Crystal & Symmetry & System & Theory & Remark & Result & observed \\
\hline
ZrTi2PtSi4 & Pm & +1.5% uniaxial strain along [010] & PET-OMat-S (machine-learned potential) & - & V/N 15.7 Å³/atom & - \\
orthorhombic Al2 Ga1 In1 Ni4 & Pmmm & - & PBE & without LO-TO splitting & highest Γ-point phonon frequency 334 cm^-1 & - \\
palmierite-type Ba$_3$Nb$_2$O$_8$ & - & +3% strain applied along the [1-100] axis & r2SCAN & - & mean lateral strain ε$_{lat}$ -0.776 % & - \\
Li2TaNbO6 & P4/mmm & - & r2SCAN+rVV10 & doubtful & electron effective mass m* 0.43 mₑ & - \\
cubic Eu1 Sn3 & Pm-3m & - & SevenNet-l3i5 (machine-learned potential) & not the ground state; without LO-TO splitting & highest Γ-point phonon frequency 113 cm^-1 & - \\
magnetite (ferrosoferric oxide) & Fd-3m & ε$_{biax}$ = +2.4% in the (001) plane & PBE & not the ground state & net spin moment 1.93 μB per atom & unstrained Fe3O4 (cubic, Fd-3m): saturation moment per atom = 0.571 μB \\
Sn7Ge & P-43m & -1.5% biaxial strain in the (110) plane & PBE & - & near-Fermi-level density of states (DOS, window half-width ≈ 0.2 eV) 0.088 states/eV per atom; total energy per atom referenced to zero strain 3.556 meV atom⁻¹; mean in-plane stress σ$_∥$ (positive = tensile) -1.147 GPa & - \\
trigonal B2 In2 N3 P1 & P3m1 & lattice fixed to that of Ga$_2$B$_2$N$_3$P & PBE+D3(BJ) & - & mean nearest-neighbour distance 1.969 Å; average distance from the In site to its first coordination shell 2.490 Å & - \\